Simulation summary

## 4H-SiC, P–Sc complex (PSi–ScSi), 4H polytype, charge +1, C1 symmetry
RPBE at r2SCAN's lattice results
average distance between the defect P atom and 2 neighboring C atoms: 1.785 Å